First-principles data

Formula, Symmetry, Case, Theory, Remark, Result
Ba1 I1 O6 Rh1, No. 149, -, HSE06, -, theoretical band gap 3.4 eV
C1 Ge3 Sn8, No. 156, -, MACE-MPA-0 (machine-learned potential), -, volume 29 Å³/atom
As2 Ge2 Hf1 Zr1, No. 99, -, PET-OMAD-S (machine-learned potential), -, elastic constant C44 50.53 GPa; Poisson's ratio (Hill average) 0.260; longitudinal speed of sound in a polycrystal 4.863 km/s; transverse speed of sound in a polycrystal 2.770 km/s; elastic Debye temperature 348.3 K
B3 Ga4 N6 Sb1, No. 160, -, PBEsol, -, density of states within about 0.4 eV of the Fermi level 0.115 states/eV per atom
Bi4 La3 Pt3, No. 220, -, r2SCAN, -, volume 27 Å³/atom
In3PAsSb, Pm, -3.6% uniaxial strain along [100], HSE06, -, onset of strong absorption (10 per μm) 1.906 eV; reflectance at 589 nm 36.97 %; refractive index at 589 nm 3.958; refractive index at 193 nm 1.182; extinction coefficient at 193 nm 2.482
ZrTi7S8, P-6m2, -, PBEsol, "doubtful: the average over energy may be far from the value at the Fermi level itself, and can even change the other way", density of states within about 0.4 eV of the Fermi level 0.314 states/eV per atom
Co9 Ta2 Ti1, No. 160, -, r2SCAN, -, density of states within about 0.4 eV of the Fermi level 0.998 states/eV per atom
Al5 Mn2 Mo1, No. 139, -, v2-sregTM, -, theoretical band gap 0.0 eV
O6 Pb1 Sn2 Sr1, No. 121, "biaxially strained by +3% in the (100) plane, cell otherwise fixed", r2SCANh, -, theoretical smallest direct gap 2.849 eV; median energy of the optical transitions 8.073 eV
Au7 Co3, No. 12, -, AM05, -, magnetic moment 0.5 μB/atom
Ti2RuNi2Si5, P4/mmm, -, r2SCAN+rVV10, -, volume 13 Å³/atom
B1-MoN, -, -, WC, doubtful: it includes the strain energy of another functional's geometry, energy relative to the P63/mmc structure 386.0 meV/atom
Ge1 N1 Sc6 Sn1, No. 216, -, PET-OMat-S (machine-learned potential), -, volume 19 Å³/atom
Ge2 Mn1, No. 139, -, HSE06, doubtful, shear modulus (Hill average) 26.07 GPa; Young's modulus (Hill average) 68.56 GPa; elastic constant C11 83.55 GPa; elastic constant C12 37.26 GPa; elastic constant C13 48.98 GPa; elastic constant C33 141.2 GPa
Hf4 S6 Se4 Zr1, No. 156, under 0.5 GPa, vdW-DF, -, theoretical smallest direct gap 1.264 eV
Pt3 Se5 Te3 Zr1, No. 156, sheared by +1.5% between the [11-20] and [1-100] axes, r2SCAN+rVV10, -, density of states within about 0.4 eV of the Fermi level 0.294 states/eV per atom; energy relative to the unstrained cell 0.771 meV/atom; shear stress 0.723 GPa
Ba1 Cu1 O2, No. 65, +0.8% uniaxial strain parallel to [010], WC, -, "energy relative to the unstrained cell 0.669 meV/atom; uniaxial stress, positive in tension 1.776 GPa"
Fe1 O2 Zn1, No. 47, -, PBEsol, -, magnetic moment 0.0 μB/atom
Ag1 Au1 K2 S2, No. 59, -, PBEsol, -, energy relative to the P-6m2 order with 0% unlike pairs 4.854 meV/atom
C38H22, No. 14, under 2 GPa, MS1, -, theoretical smallest direct gap 1.553 eV
Au5AgP, P4/mmm, -, revTPSS, -, density of states within about 0.2 eV of the Fermi level 0.329 states/eV per atom
Ni6PtPd, Fm-3m, -, WC, -, density of states within about 0.2 eV of the Fermi level 1.593 states/eV per atom; spin polarisation near the Fermi level -72.47 %; largest spin moment on one atom 0.684 μB
Cu1 Pd1 Sc2, No. 225, -, optB86b-vdW, -, volume 17 Å³/atom